ordered In$_{0.5}$Al$_{0.5}$Te, two-dimensional (2D) nanosheet
functional: optB86b-vdW
remark: doubtful
electron affinity χ: 3.66 eV